Calculated properties

rhombohedral ordered Ga0.5Al0.5P in R3m
functional: r²SCAN
transverse sound velocity vt of the polycrystalline aggregate: 4.132 km s⁻¹
elastic-constant Debye temperature TD: 499.8 K